Formula & System & Theory & Remark & Reaction energy at infinite separation of the adsorbed species [eV] \\
\hline
reaction Ru(dmbd)(CO)2* → Ru(dmbd)(CO)* + CO* on Ru/Si-terminated CsCl-type RuSi(110) & dmbd: 2,3-dimethylbutadiene & rev-vdW-DF2 & this method puts whole depositions too far uphill & -0.50 \\